Calculated properties

[r2SCAN+rVV10//rev-vdW-DF2] NO* → N* + O* on Ru(0001) (remark: the same calculation in rev-vdW-DF2 missed its lab check): reaction barrier measured from the adsorbed reactant = 0.88 eV
[rev-vdW-DF2] the reaction CH3NC(CH3)O* → CH3C(O)NCH2* + H* on Ir(111) (remark: this method missed its lab check): reaction barrier measured from the adsorbed reactant = 0.83 eV
[rev-vdW-DF2] splitting of chemisorbed SiFI₂ into adsorbed SiFI and an iodine adatom on Si-terminated TaSi₂(101̄2) (remark: this method missed its lab check): reaction barrier measured from the adsorbed reactant = 0.12 eV
[RPBE//rev-vdW-DF2] the reaction cyclo[CH2CH2CH2CH2CH2]* → cyclo[CH2CH2CH2CH2CH]* + H* on Si-terminated CoSi2(111) (remark: the reactant is unbound in this method, so this means little): reaction barrier measured from the adsorbed reactant = 1.35 eV